Simulation summary

[LAK on r²SCAN geometries] heavily doped InSb (F-43m) with 3.12% substitution of In by Ca ([Ca] = 4.5×10²⁰ cm⁻³), ordered doping with neutral centers, lattice parameters constrained to undoped r2SCAN+rVV10 values, excluding spin-orbit coupling (remark: not checked against measurements): energy of the VBM above the Fermi level for the undoped host at the same hole concentration, assuming rigid bands = 0.198 eV, density of states at the Fermi energy for a rigid-band model of the pristine host with equal hole density = 3.6e+21 per eV per cm³
[TASK on r²SCAN geometries] Ge (Fd-3m) with Zn on 3.12% of the Ge sites (1.4×10²¹ cm⁻³), periodic array of neutral dopants, at the undoped r2SCAN lattice, no spin-orbit coupling, conduction band edge taken at L (remark: not checked against measurements; the Fermi level is uncertain): E_V − E_F = 0.851 eV, E_C − E_F = 1.475 eV
[LAK on r²SCAN geometries] GaAlAs2 (P-4m2) with Mg on 6.25% of the Al sites (6.8×10²⁰ cm⁻³), ordered alloy, periodic array of neutral dopants, at the undoped r2SCAN lattice, no spin-orbit coupling (remark: not checked against measurements): energy of the VBM above the Fermi level for the undoped host at the same hole concentration, assuming rigid bands = 0.185 eV, density of states at the Fermi energy for a rigid-band model of the pristine host with equal hole density = 5.9e+21 per eV per cm³
[TASK on r²SCAN geometries] crystalline germanium (Fd-3m) with 3.4×10²⁰ cm⁻³ of zinc impurities occupying 0.781% of the lattice sites, periodically repeated neutral dopants, lattice constants fixed at the undoped r2SCAN values, no SOC, L-point conduction band edge (remark: not checked against measurements): valence band maximum relative to the Fermi level in the undoped crystal with the same hole density and a uniform neutralising background = 0.360 eV
[r2SCAN] Cd-doped SiGe (F-43m, 6.25% of Ge sites substituted, 1.5×10²¹ cm⁻³), ordered alloy, neutral dopants in a periodic supercell, undoped r2SCAN lattice parameters, without SOC (remark: not checked against measurements): valence band maximum relative to the Fermi level in the undoped crystal with the same hole density and a uniform neutralising background = 0.668 eV
[r2SCAN] crystalline germanium (Fd-3m) with 6.8×10²⁰ cm⁻³ of magnesium impurities occupying 1.56% of the lattice sites, periodically repeated neutral dopants, lattice constants fixed at the undoped r2SCAN values, no SOC, L-point conduction band edge (remark: not checked against measurements; the band is ill-defined at some k-points; the Fermi level is uncertain): E_V − E_F = 0.403 eV, E_C − E_F = 0.724 eV
[r2SCAN] heavily doped GaSb (F-43m) with 1.56% substitution of Ga by Mg ([Mg] = 2.7×10²⁰ cm⁻³), ordered doping with neutral centers, lattice parameters constrained to undoped r2SCAN+rVV10 values, excluding spin-orbit coupling (remark: not checked against measurements): valence band maximum relative to the Fermi level in the undoped crystal with the same hole density and a uniform neutralising background = 0.163 eV
[TASK on r²SCAN geometries] As-doped ZnTe (F-43m, 6.25% of Te sites substituted, 1.1×10²¹ cm⁻³), ordered doping with neutral centers, lattice parameters constrained to undoped r2SCAN+rVV10 values, excluding spin-orbit coupling (remark: not checked against measurements): energy of the VBM above the Fermi level for the undoped host at the same hole concentration, assuming rigid bands = 0.258 eV, density of states at the Fermi energy for a rigid-band model of the pristine host with equal hole density = 6.8e+21 per eV per cm³
[HSE06 on r²SCAN+rVV10 geometries] 2H-MoSe2 (P63/mmc) with Sb on 6.25% of the Se sites (2.0×10²¹ cm⁻³), bulk layered crystal, periodic array of neutral dopants, at the undoped r2SCAN+rVV10 lattice, no spin-orbit coupling (remark: not checked against measurements): energy of the VBM above the Fermi level for the undoped host at the same hole concentration, assuming rigid bands = 0.461 eV, density of states at the Fermi energy for a rigid-band model of the pristine host with equal hole density = 1.3e+22 per eV per cm³
[LAK on r²SCAN geometries] GaAlAs2 (P-4m2) with Be on 3.12% of the Al sites (3.4×10²⁰ cm⁻³), ordered alloy, periodic array of neutral dopants, at the undoped r2SCAN lattice, no spin-orbit coupling (remark: not checked against measurements): valence band maximum relative to the Fermi level in the undoped crystal with the same hole density and a uniform neutralising background = 0.120 eV
[TASK on r²SCAN geometries] heavily doped AlAs (F-43m) with 3.12% substitution of Al by Mg ([Mg] = 6.8×10²⁰ cm⁻³), neutral dopants arranged periodically, fixed undoped r2SCAN cell, without spin-orbit interaction (remark: not checked against measurements): E_V − E_F = 0.124 eV, E_C − E_F = 2.551 eV
[r2SCAN] Si-doped BAs (F-43m, 6.25% of As sites substituted, 2.3×10²¹ cm⁻³), neutral dopants arranged periodically, fixed undoped r2SCAN cell, without spin-orbit interaction (remark: not checked against measurements): valence band maximum relative to the Fermi level in the undoped crystal with the same hole density and a uniform neutralising background = 0.593 eV
[r²SCAN on r²SCAN+rVV10 geometries] γ-InSe (R3m) doped with Cd on 2% of the In sites (3.4×10²⁰ cm⁻³), layered bulk, q = 0 dopants in a periodic supercell, site adjacent to 3 Se and 1 In on the +z side of its layer, cell fixed at the host r2SCAN+rVV10 lattice, dopant site 3m, spin-orbit coupling not included (remark: not checked against measurements; another form is close in energy, and other methods may prefer it): energy of the VBM above the Fermi level for the undoped host at the same hole concentration, assuming rigid bands = 0.239 eV, density of states at the Fermi energy for a rigid-band model of the pristine host with equal hole density = 2.4e+21 per eV per cm³
[TASK on r²SCAN geometries] InAs (F-43m) with Ca on 3.12% of the In sites (5.6×10²⁰ cm⁻³), periodic array of neutral dopants, at the undoped r2SCAN+rVV10 lattice, no spin-orbit coupling (remark: not checked against measurements): valence band maximum relative to the Fermi level in the undoped crystal with the same hole density and a uniform neutralising background = 0.187 eV
[TASK on r²SCAN geometries] Be-doped SiGe (F-43m, 6.25% of Si sites substituted, 1.5×10²¹ cm⁻³), ordered alloy, neutral dopants in a periodic supercell, undoped r2SCAN lattice parameters, without SOC (remark: not checked against measurements): energy of the VBM above the Fermi level for the undoped host at the same hole concentration, assuming rigid bands = 0.744 eV, density of states at the Fermi energy for a rigid-band model of the pristine host with equal hole density = 7e+21 per eV per cm³
[LAK on r²SCAN geometries] beryllium-doped GaAlAs2 (P-4m2) with [Be_Al] = 1.4×10²¹ cm⁻³ (12.5% of that sublattice), ordered alloy, neutral dopants in a periodic supercell, undoped r2SCAN lattice parameters, without SOC (remark: not checked against measurements): energy of the VBM above the Fermi level for the undoped host at the same hole concentration, assuming rigid bands = 0.285 eV, density of states at the Fermi energy for a rigid-band model of the pristine host with equal hole density = 7.7e+21 per eV per cm³
[r2SCAN] crystalline silicon (Fd-3m) with 7.7×10²⁰ cm⁻³ of beryllium impurities occupying 1.56% of the lattice sites, neutral dopants arranged periodically, fixed undoped r2SCAN cell, without spin-orbit interaction (remark: not checked against measurements): energy of the VBM above the Fermi level for the undoped host at the same hole concentration, assuming rigid bands = 0.396 eV, density of states at the Fermi energy for a rigid-band model of the pristine host with equal hole density = 6.3e+21 per eV per cm³
[HSE06 on r²SCAN geometries] GaSb (F-43m) with Zn on 6.25% of the Ga sites (1.1×10²¹ cm⁻³), periodic array of neutral dopants, at the undoped r2SCAN+rVV10 lattice, no spin-orbit coupling (remark: not checked against measurements): E_V − E_F = 0.378 eV, E_C − E_F = 1.211 eV
[LAK on r²SCAN geometries] heavily doped GaSb (F-43m) with 3.12% substitution of Ga by Mg ([Mg] = 5.5×10²⁰ cm⁻³), ordered doping with neutral centers, lattice parameters constrained to undoped r2SCAN+rVV10 values, excluding spin-orbit coupling (remark: not checked against measurements): energy of the VBM above the Fermi level for the undoped host at the same hole concentration, assuming rigid bands = 0.255 eV, density of states at the Fermi energy for a rigid-band model of the pristine host with equal hole density = 3.4e+21 per eV per cm³
[HSE06 on r²SCAN geometries] GaAlAs2 (P-4m2) with Cd on 12.5% of the Al sites (1.4×10²¹ cm⁻³), ordered alloy, periodic array of neutral dopants, at the undoped r2SCAN lattice, no spin-orbit coupling (remark: not checked against measurements): energy of the VBM above the Fermi level for the undoped host at the same hole concentration, assuming rigid bands = 0.292 eV, density of states at the Fermi energy for a rigid-band model of the pristine host with equal hole density = 7.4e+21 per eV per cm³
[LAK on r²SCAN geometries] InAs (F-43m) with Hg on 1.56% of the In sites (2.8×10²⁰ cm⁻³), periodic array of neutral dopants, at the undoped r2SCAN+rVV10 lattice, no spin-orbit coupling (remark: not checked against measurements): valence band maximum relative to the Fermi level in the undoped crystal with the same hole density and a uniform neutralising background = 0.111 eV
[LAK on r²SCAN geometries] diamond (Fd-3m) with B on 3.12% of the C sites (5.5×10²¹ cm⁻³), periodic array of neutral dopants, at the undoped r2SCAN lattice, no spin-orbit coupling (remark: not checked against measurements; the Fermi level is uncertain): E_V − E_F = 0.761 eV, E_C − E_F = 5.362 eV
[HSE06 on r²SCAN geometries] Si-doped AlSb (F-43m, 6.25% of Sb sites substituted, 1.1×10²¹ cm⁻³), ordered doping with neutral centers, lattice parameters constrained to undoped r2SCAN+rVV10 values, excluding spin-orbit coupling (remark: not checked against measurements): energy of the VBM above the Fermi level for the undoped host at the same hole concentration, assuming rigid bands = 0.277 eV, density of states at the Fermi energy for a rigid-band model of the pristine host with equal hole density = 6.1e+21 per eV per cm³
[TASK on r²SCAN geometries] heavily doped SiGe (F-43m) with 3.12% substitution of Ge by Zn ([Zn] = 7.3×10²⁰ cm⁻³), ordered alloy, neutral dopants in a periodic supercell, undoped r2SCAN lattice parameters, without SOC (remark: not checked against measurements; the Fermi level is uncertain): E_V − E_F = 0.430 eV, E_C − E_F = 1.351 eV